Q: What does LDA give for WMoN2 (P3m1, trigonal)?
A: The DOS within ~0.2 eV of EF is 0.650 states/eV per atom and the mean magnitude of the group velocity on the Fermi surface is 3.200 10⁵ m/s.